Calculated properties

Compound & Space group & Case & Method & Remark & Lattice thermal conductivity within one 100 nm grain (a) [W/(m K)] & Lattice thermal conductivity within one 100 nm grain (b) [W/(m K)] & Lattice thermal conductivity within one 100 nm grain (c) [W/(m K)] \\
\hline
MnIn2Cr2S6 & C2/m & at 300 K & r2SCAN & metallic, and in good metals electrons carry most of the heat; the lattice part leaves out scattering by electrons, so may be too high & 1.8 & 1.5 & 1.5 \\
Ca$_4$SiP$_4$ & P4$_2$/nmc & at 600 K & r2SCAN & - & 2.0 & 2.0 & 1.6 \\
ZnMnTi(PO4)3 & Cc & at 300 K & r2SCAN+U & - & 1.1 & 1.3 & 0.99 \\
Sr$_5$P$_4$ & Cmce & at 300 K & r2SCAN+rVV10 & - & 1.4 & 1.4 & 1.7 \\
CuMgCoO$_4$ & Imma & at 600 K & r2SCAN+U & - & 10 & 9.8 & 9.5 \\
RbAuBr$_2$Cl$_2$ & C2/c & at 300 K & r2SCAN+rVV10 & - & 0.43 & 0.39 & 0.33 \\
MgFeAlO$_4$ & P4$_1$22 & at 300 K & r2SCAN+U & - & 8.6 & 8.6 & 9.5 \\
KAlAs2O7 & P-1 & at 300 K & r2SCAN & - & 1.9 & 2.1 & 1.8 \\
Ba4Ti3O10 & Fmm2 & at 300 K & r2SCAN & - & 3.2 & 1.6 & 2.9 \\
MnAl$_2$TeO$_8$ & Cmmm & at 300 K & r2SCAN+U & - & 20 & 12 & 25 \\
CrSbSe3 & Pnma & at 300 K & r2SCAN+rVV10 & - & 0.91 & 3.5 & 0.63 \\
Ca$_2$SnS$_4$ & Cmmm & at 600 K & r2SCAN+rVV10 & - & 2.0 & 1.8 & 3.4 \\